r2SCAN predicts that KPdO6Br (P312) has a volume per atom of 14.5 Å^3/atom.

HSE06 gives Sc2SbBi (P63/mmc) (at 1 GPa) a DOS near E_F (about ±0.2 eV) of 0.144 states/eV per atom.

PBEsol gives YH2S2Cl (P21/m) a volume per atom of 17.9 Å^3/atom.

HSE06 gives Ti2AlN (P63/mmc) (+0.5% biaxial strain in the (0001) plane) (remark: without LO-TO splitting) a highest phonon wavenumber at q = 0 (without LO–TO splitting) of 610 1/cm.

PBEsol gives BaZn4Si3 (P4/mmm) a bulk modulus K of 75 GPa.

HSE06 gives Ti4GaSn (P-6m2) (-3% biaxial strain in the (11-20) plane) a DOS near E_F (about ±0.2 eV) of 0.608 states/eV per atom, a strain energy of 26.83 meV/atom and a mean in-plane normal stress in the tension-positive convention of -9.040 GPa.

r2SCAN gives Ba2BiSbO6 (C2/m) an E_form of -2.24 eV per atom.

PBEsol predicts that cubic KTaO3 (+1.8% shear strain between [001] and [110]) (remark: doubtful: two programs disagree under PBEsol) has a wavenumber of the lowest-lying optical phonon at the Brillouin zone centre (negative if imaginary) of 36.36 1/cm.